Computed values

Q: What does N12 give for Fe substituting for V (next to 6 Se) in Mo2V2S3Se5 (P3m1) (1 in 6) (remark: doubtful: it includes the strain energy of another functional's geometry)?
A: The substitutional energy is 0.41 eV.

Task: estimate the HSE12s result for a sheet of Te2As2S (R-3m) (1 layer).
Answer: EA 3.82 eV

Task: estimate the PET-OMat-S (machine-learned potential) result for a (11-20) slab of Ta2AlC MAX phase (6.1-Å-thick slab).
Answer: surface energy γ 2.63 J/m2

Q: What does DFT-r2SCAN give for a (010) slab of orthorhombic VPd5 (No. 65) (11.4-Å-thick slab)?
A: The vacuum work function is 4.75 eV.

Task: estimate the mBEEF result for a (110) slab of tetragonal LaY4Ag (No. 123) (10.1-Å-thick slab) (remark: doubtful: it includes the strain energy of another functional's geometry).
Answer: surface energy γ 0.82 J/m2

Q: What does DFT-HSE06 give for a (010) slab of orthorhombic TaW2Mo (No. 71) (8.9-Å-thick slab)?
A: The vacuum work function is 4.70 eV.

Q: What does DFT-HSE06 give for tetragonal LaScAl2 (No. 123)?
A: The N(E) within ~0.4 eV of EF is 0.431 states/eV per atom, the Hill shear modulus is 39.44 GPa, the aggregate Young's modulus Y (VRH) is 97.99 GPa, the C11 is 80.07 GPa, the C12 is 56.21 GPa and the C13 is 47.45 GPa.

Q: What does DFT-HSE06 give for Ba substituting for Ca in CaWO4 (I41/a) (12.5% Ba)?
A: The calculated width of the largest electronic gap close to EF is 5.881 eV and the calculated E_LUMO − E_HOMO is 5.881 eV.